Computed values

| Compound | Space group | Theory | net magnetization [μ_B/atom] |
|---|---|---|---|
| LaZnGa | Pnma | LDA | 0.00 |